Computed values

When Cs4IrO5 (I4) is calculated with hybrid DFT (HSE06), the theoretical band gap is 2.41 eV.
We ran hybrid DFT (HSE06) on GeMg2O4 (Fddd, No. 70) and found that its theoretical band gap is 4.99 eV. In experiments on GeMg2O4 (spinel, Fd-3m), the optical gap is 5.1 eV (film, spectroscopic ellipsometry).
We ran hybrid DFT (HSE06) on InLaTe3Zn (Cmcm, No. 63) and found that its theoretical band gap is 1.45 eV.
We ran r²SCAN+rVV10 on RhVSe4 (P-1) and found that its theoretical band gap is 0.00 eV.
When I8K3Rb3Sn (R-3m, No. 166) is calculated with r²SCAN+rVV10, the theoretical band gap is 3.22 eV.
When MgPdSn2 (P21/m, No. 11) is calculated with DFT (r2SCAN), the theoretical band gap is 0.00 eV.
When AlBa2Ge4Mg3 (P-4m2, No. 115) is calculated with DFT (r2SCAN), the theoretical band gap is 0.00 eV.
We ran DFT (r2SCAN) on Rh3PdZn4 (P4/mmm) and found that its theoretical band gap is 0.00 eV.
We ran hybrid DFT (HSE06) on AuGaTi (Cmcm, No. 63) and found that its theoretical band gap is 0.00 eV.
We ran hybrid DFT (HSE06) on Ba3PbBr8 (I4/mmm) and found that its theoretical band gap is 4.65 eV.
When C6H6N4 (P21/c, No. 14) is calculated with r²SCAN+rVV10, the theoretical band gap is 3.82 eV.
We ran hybrid DFT (HSE06) on MgTe (Pm-3n, No. 223) and found that its theoretical band gap is 3.03 eV. In experiments on MgTe (phase not stated), the band gap is 3.49 eV.
We ran hybrid DFT (HSE06) on AgCdKSe2 (Cmme, No. 67) and found that its theoretical band gap is 2.18 eV.
We ran hybrid DFT (HSE06) on Cl6K2S (Fm-3m, No. 225) and found that its theoretical band gap is 2.62 eV.
When Li2Se4SrTh (P2/m, No. 10) is calculated with hybrid DFT (HSE06), the theoretical band gap is 2.35 eV.
When A15 Mo3Sn is calculated with DFT (r2SCAN), the theoretical band gap is 0.00 eV.
We ran DFT (r2SCAN) on LaNiSi (P21/c, No. 14) and found that its theoretical band gap is 0.00 eV. When LaNiSi (I41md) is measured, the band gap is 0 eV (a metal, no gap).
When Heusler Co2FeGe (Fm-3m) is calculated with hybrid DFT (HSE06), the theoretical band gap is 0.00 eV.
When Al5Sb3Po3 (Pmm2) is calculated with hybrid DFT (HSE06), the theoretical band gap is 0.79 eV.
We ran hybrid DFT (HSE06) on MnCr2VO8 (Cmmm) and found that its theoretical band gap is 0.00 eV.
We ran hybrid DFT (HSE06) on Ag2O3 (Fdd2, No. 43) and found that its theoretical band gap is 1.75 eV.
We ran hybrid DFT (HSE06) on As4GeK2Mg3 (C222, No. 21) and found that its theoretical band gap is 1.11 eV.
We ran r²SCAN+rVV10 on C22H24N2NiO8 (P-1, No. 2) and found that its theoretical band gap is 2.09 eV.
When ClO2Rb5 (I4/mcm, No. 140) is calculated with hybrid DFT (HSE06), the theoretical band gap is 2.39 eV.